DFT results

According to vdW-DF-cx, MnPt8 (I4/mmm) has a total magnetic moment per atom of 0.50 μB per atom.